DFT results

formula; space group; case; method; calculated band-gap energy [eV]
Ge₃Se₄O₂; P1, #1; -1.2% biaxial strain in the (010) plane; evGW0@PBEsol; 2.54